Simulation summary

monoclinic hafnium oxide, La_Hf center, charge 0, spin 1/2, about C1 symmetry, nucleus: O with 2 Hf at 2.04 to 2.10 Å, 1 O at 2.10 Å and 1 La at 2.36 Å, with the most spin; r2SCAN on HSE06 geometries (remark: in a test radical the isotropic part was over 25% off the all-electron value); ¹⁷O A_iso -76.9 MHz; ¹⁷O dipolar hyperfine coupling T (A∥ = a_iso + 2T) -76.7 MHz
α-quartz silica, H_i-F_O associate, charge -1, spin 1/2, about C1 symmetry, nucleus: O with 2 Si at 1.59 to 1.68 Å, 3.62 Å from the atom with the most spin; r2SCAN on HSE06 geometries (remark: this charge is never the stable one; in a test radical the isotropic part was over 25% off the all-electron value); ¹⁷O A_iso -14.8 MHz; ¹⁷O dipolar hyperfine coupling T (A∥ = a_iso + 2T) -3.18 MHz